Calculated properties

Q: What does HSE06 give for a Lu-on-Hf substitution (Lu_Hf) in monoclinic HfO2 (charge +1, spin 1, about C1 symmetry, nucleus: O with 2 Hf at 2.14 to 2.17 Å and 1 Lu at 2.35 Å, with the most spin) (remark: a lower, rearranged state exists)?
A: The isotropic ¹⁷O hyperfine coupling a is -22.1 MHz, the axial ¹⁷O hyperfine coupling b (A∥ = a + 2b) is -60.2 MHz, the quadrupole coupling eQVzz/h of ¹⁷O is -14.5 MHz, the field-gradient asymmetry η is 0.27, the net spin on the atom (in its Voronoi cell) is 0.812 electrons and the net s spin on the atom (in its PAW sphere) is 0.011 electrons.

Q: What does DD-PBE0 on HSE06 geometries give for a C-on-Al substitution neighboring an Al vacancy (C_Al–V_Al) in corundum (Al2O3) (charge +3, spin 5/2, about C1 symmetry, nucleus: O with 3 Al at 1.86 to 1.94 Å, 8.9 Å from the atom with the most spin, mean of 2 alike)?
A: The isotropic ¹⁷O hyperfine coupling a is -10.8 MHz, the axial ¹⁷O hyperfine coupling b (A∥ = a + 2b) is -25.1 MHz, the quadrupole coupling eQVzz/h of ¹⁷O is -13.8 MHz and the net spin on the atom (in its Voronoi cell) is 0.813 electrons.

Task: estimate the r2SCAN on HSE06 geometries result for La on Zr's site next to W on Hf's site in HfZrO4 (space group Pc) (polar orthorhombic phase, Hf and Zr in alternate (001) planes, charge -3, spin 1, about C1 symmetry, nucleus: O with 2 Zr at 2.00 to 2.10 Å and 1 W at 2.07 Å, 2.07 Å from the atom with the most spin) (remark: in a test radical the isotropic part was over 25% off the all-electron value).
Answer: isotropic ¹⁷O hyperfine coupling a -7.24 MHz and axial ¹⁷O hyperfine coupling b (A∥ = a + 2b) 2.41 MHz

Task: estimate the DD-PBE0 on HSE06 geometries result for Ge on Zr's site next to Hf on Zr's site in monoclinic ZrO2 (space group P21/c) (charge +1, spin 1/2, about C1 symmetry, nucleus: O with 3 Zr at 2.06 to 2.15 Å, 2.62 Å from the atom with the most spin).
Answer: isotropic ¹⁷O hyperfine coupling a -10.3 MHz, axial ¹⁷O hyperfine coupling b (A∥ = a + 2b) -13.0 MHz, quadrupole coupling eQVzz/h of ¹⁷O -0.76 MHz and net spin on the atom (in its Voronoi cell) 0.076 electrons